Simulation summary

When monoclinic Rb4PdPtC4 in C2/m is calculated with GGA-PBE, the average distance between Pd and its 2 nearest neighbours is 2.004 Å and the average distance between Pt and its 2 nearest neighbours is 1.983 Å.